First-principles data

| crystal | space group | system | method | remark | result |
|---|---|---|---|---|---|
| CuInSiTe4 | I-4 | (100) surface, ending in half a plane of Te over half a plane of Te and CuInSi, from the bulk band edges | r²SCAN+rVV10 | - | electron affinity χ 4.17 eV |
| diamond-cubic carbon | - | arsenic interstitial migration, q = -1 | HSE06 hybrid DFT | The program warned of excitonic_instability at the lowest form or on the highest hop, so an electronic state may not be the lowest; At the highest saddle the closed shell isn't the lowest electronic state; If the spin changes on the way, to 2 unpaired electrons, the barrier in r2SCAN could be as low as 7.31 eV; If the spin changes on the way, to 2 unpaired electrons, the barrier in HSE06 could be as low as 7.57 eV | migration barrier for 3D diffusion 8.22 eV |
| cubic strontium titanium trioxide | - | substitutional zirconium on the strontium site, defect formation energy minimized over growth conditions | r²SCAN with HSE06 band edges | further charges may be stable; The perfect crystal gains by a distortion that a defect or a carrier set off in another calculation, so it is probably unstable at 0 K, and these numbers are for the undistorted form | formation energy at the VBM for charge state +2 -5.36 eV; formation energy at the VBM for charge state +1 -2.03 eV; formation energy at the VBM for charge state 0 1.31 eV |
| orthorhombic Ca$_3$AsN | - | self-trapped electron polaron | r2SCAN meta-GGA | no self-trapped carrier was found | self-trapping energy E$_{ST}$ 0.00 eV |
| indium monophosphide (InP) | - | tungsten interstitial migration, q = +1, unpaired electrons: 1 | RPA+ on HSE06's orbitals | The search reached its limit of time before it had tried every likely hop, so a lower path is likelier than usual; If the spin changes on the way, to 3 unpaired electrons, the barrier in r2SCAN could be as low as 0.95 eV; If the spin changes on the way, to 3 unpaired electrons, the barrier in HSE06 could be as low as 0.78 eV | activation energy for 3D migration 1.22 eV |
| Y2ZnS4 | Pnma | (100) surface, ending in Y over 2 S | r2SCAN meta-GGA | - | filled surface-state position with respect to the VB maximum 0.37 eV; direction-averaged surface stress (tensile positive) -2.5 N/m |
| (10$\bar{1}$0)-oriented GaGeSb surface | P$\bar{3}$m1 | top layer a half-occupied layer of Ga, then GeSb | r²SCAN+rVV10 | - | Δz of surface Ga (positive away from the slab center) -1.11 angstrom |
| La2O2(O2) | C2/m | C on O's site, site 4i at 0.43 0 0.57 | r²SCAN with HSE06 band edges | - | ε(2+/1+) − E$_v$ 1.63 eV; E$_c$ − ε(2+/1+) 3.65 eV; ε(1+/0) − E$_v$ 2.47 eV; E$_c$ − ε(1+/0) 2.80 eV; ε(0/1-) − E$_v$ 3.57 eV; E$_c$ − ε(0/1-) 1.70 eV |